Computed values

* Ca3Te2S [P-3m1]: r2SCAN+rVV10 Pugh's ratio B/G 1.51, vl 4.76 km s⁻¹, transverse speed of sound 2.82 km s⁻¹, mean sound speed 3.13 km s⁻¹, T_Debye 304 K, theoretical minimum κL 0.62 W m⁻¹ K⁻¹